DFT results

formula & space group & case & method & remark & result \\
\hline
InGaS2 & R3m & - & PBE+D3(BJ) & - & harmonic mean of the directional hole effective masses 0.302 m₀; Hill shear modulus 19.90 GPa; Young's modulus E in the Hill approximation 49.58 GPa; elastic stiffness coefficient c11 90.83 GPa; elastic stiffness coefficient c12 27.05 GPa \\
WSSe & - & two-dimensional (2D) nanosheet, +3.2% biaxial strain in its plane & PW91 & - & harmonic mean of the directional hole effective masses 1.625 m₀ \\
Cd7S6Se & R3m & -1% biaxial strain in the (0001) plane & GGA-PBE & - & harmonic mean of the directional hole effective masses 0.369 m₀; elastic strain energy 1.835 meV/atom; average in-plane normal stress (+ tensile, − compressive) -0.931 GPa \\
AgCrMn3O8 & C2/m & - & r²SCAN & - & harmonic mean of the directional hole effective masses 2.704 m₀; maximum local spin moment 2.863 μB \\
Ga3AlP4 & Amm2 & -1% biaxial strain in the (001) plane & GGA-PBE & - & harmonic mean of the directional hole effective masses 0.233 m₀; elastic strain energy 1.800 meV/atom; average in-plane normal stress (+ tensile, − compressive) -1.383 GPa \\
SiO2 (silicon(IV) oxide) & P6422 & - & GGA-PBEsol & doubtful & harmonic mean of the directional hole effective masses 2.970 m₀ \\
BaSrZr2O6 & P4/mmm & - & GGA-PBE & doubtful & harmonic mean of the directional hole effective masses 1.225 m₀ \\
LiNbS3 & R3c & - & optB86b-vdW & - & harmonic mean of the directional hole effective masses 0.810 m₀ \\
Sn3SiC4 & P-43m & +0.5% biaxial strain in the (001) plane & GGA-PBE & - & harmonic mean of the directional hole effective masses 0.504 m₀ \\
CdZn5O6 & Cm & +1.6% biaxial strain in the (100) plane & AM05 & - & harmonic mean of the directional hole effective masses 0.361 m₀; elastic strain energy 3.218 meV/atom; average in-plane normal stress (+ tensile, − compressive) 2.514 GPa \\
Y2GaInN4 & I-4m2 & - & LDA & - & harmonic mean of the directional hole effective masses 0.871 m₀ \\
GeSi3O8 & P2/m & +2% biaxial strain in the (001) plane & LDA & - & harmonic mean of the directional hole effective masses 1.300 m₀ \\
InAl4P5 & R3m & -2% uniaxial strain along [0001] & SCAN & - & harmonic mean of the directional hole effective masses 0.394 m₀; elastic strain energy 4.179 meV/atom; σ (uniaxial, tension positive) -3.020 GPa \\
Pb2BiNbO6 & Pmm2 & - & GGA-PBEsol & doubtful & harmonic mean of the directional hole effective masses 1.501 m₀ \\
Mg4AsI5 & P-62m & - & vdW-DF-cx & - & harmonic mean of the directional hole effective masses 0.905 m₀ \\
GeSnO4 & Pmn21 & - & GGA-PBEsol & - & harmonic mean of the directional hole effective masses 1.417 m₀ \\
Cd3Zn2S4Se & R3m & - & revPBE+D3(BJ) & - & harmonic mean of the directional hole effective masses 0.393 m₀; Hill shear modulus 17.50 GPa; Young's modulus E in the Hill approximation 48.00 GPa; elastic stiffness coefficient c11 88.14 GPa; elastic stiffness coefficient c12 46.54 GPa \\
Ga6AlP2As5 & Cm & - & GGA-PBE & - & harmonic mean of the directional hole effective masses 0.113 m₀ \\
InGa3Al2N6 & R3 & +3% biaxial strain in the (0001) plane & LDA & - & harmonic mean of the directional hole effective masses 0.477 m₀ \\
Ga2Al2PAs3 & Cm & +1% uniaxial strain along [100] & GGA-PBE & - & harmonic mean of the directional hole effective masses 0.187 m₀ \\
MgSiO3 (magnesium metasilicate) & R32 & -1.2% uniaxial strain along [1-100] & PBEsol+D3 & doubtful & harmonic mean of the directional hole effective masses 2.574 m₀ \\
CaPbHfTiO6 & Pm & at 6 GPa & r²SCAN & doubtful: the cells may differ in a second way, such as a distortion that only some of them made, so their differences needn't come from the stated change & harmonic mean of the directional hole effective masses 0.933 m₀ \\
GaNbC2 & P63mc & - & RPBE & - & harmonic mean of the directional hole effective masses 0.652 m₀ \\
marcasite ferrous disulfide & - & +1.6% uniaxial strain along [001] & r²SCAN & - & harmonic mean of the directional hole effective masses 0.917 m₀; elastic strain energy 2.650 meV/atom; σ (uniaxial, tension positive) 4.307 GPa \\
PbCdSe2 & P3m1 & - & LDA & doubtful & harmonic mean of the directional hole effective masses 0.604 m₀ \\
ScPb2NbO6 & Amm2 & - & GGA-PBEsol & - & harmonic mean of the directional hole effective masses 0.569 m₀; Hill shear modulus 49.16 GPa; Young's modulus E in the Hill approximation 128.2 GPa; Poisson's ratio (Voigt–Reuss–Hill average) 0.304; longitudinal sound velocity v_l (polycrystalline) 4.718 km s⁻¹ \\
SnGeSi14 & P-4m2 & - & LDA & - & harmonic mean of the directional hole effective masses 0.223 m₀ \\
GaAl2N3 & C222 & at 2.5 GPa & LAK & - & harmonic mean of the directional hole effective masses 0.678 m₀ \\
BaSrTi2O6 (BST 50/50) & P4/mmm & - & TASK & doubtful & harmonic mean of the directional hole effective masses 1.038 m₀ \\
In3GaAlN5 & Cm & - & GGA-PBE & doubtful & harmonic mean of the directional hole effective masses 0.140 m₀ \\
SrPbTi2O6 & P4/mmm & -1% uniaxial strain along [001] & r²SCAN & doubtful & harmonic mean of the directional hole effective masses 1.637 m₀ \\
orthorhombic barium lead oxide & - & -1.5% uniaxial strain along [100], other dimensions held & GGA-PBE & doubtful: the gap is so narrow that the bands may be inverted & harmonic mean of the directional hole effective masses 1.230 m₀ \\